Simulation summary

Q: What does r2SCAN + transition-state theory with a kT/h prefactor give for a near-interface C dangling bond with three Si neighbours in SiO2 on the polar 4H-SiC surfaces (0.8 Å into the 4H-SiC from interface 2, the C face, (000-1), of 4H-SiC against SiO2, total charge 0, reaction: C• + H2O → C-OH + H) (remark: one path at one site in one model; not checked against measurements)?
A: The log10 of the zero-point-corrected forward rate per second (at 125 °C) is -13.7, the log10 of the zero-point-corrected forward rate per second (at 400 °C) is -2.6, the log10 of the zero-point-corrected reverse rate per second (at 125 °C) is 3.7 and the log10 of the zero-point-corrected reverse rate per second (at 400 °C) is 7.7.

Task: estimate the r2SCAN+rVV10 + transition-state theory with a kT/h prefactor result for an ordinary Zn-O bond in the near-interface region of a-SiO2 on a-InGaZnO4, model 2 (0.1 Å into the amorphous SiO2 from interface 1, total charge 0, reaction: Zn-O + HF → Zn-F + H-O) (remark: one path at one site in one model; may include a change elsewhere in the stack; not checked against measurements).
Answer: log10 of the zero-point-corrected forward rate per second (at 125 °C) 7.5, log10 of the zero-point-corrected forward rate per second (at 400 °C) 9.9, log10 of the zero-point-corrected reverse rate per second (at 125 °C) 1.2 and log10 of the zero-point-corrected reverse rate per second (at 400 °C) 6.2

Q: What does HSE06 + transition-state theory with a kT/h prefactor give for a Si dangling bond (backed by three Si, a model of the Pb1 centre) near the interface of interface between SiO2 and Si(001) in model 2 (1.1 Å into the Si from interface 2, total charge +1, reaction: Si-H + H on an anion → bare Si + H2) (remark: one path at one site in one model; the H2 is bound to the site; this method missed its lab check)?
A: The log10 of the zero-point-corrected forward rate per second (at 125 °C) is 6.5, the log10 of the zero-point-corrected forward rate per second (at 400 °C) is 9.3, the log10 of the zero-point-corrected reverse rate per second (at 125 °C) is 8.8 and the log10 of the zero-point-corrected reverse rate per second (at 400 °C) is 10.7.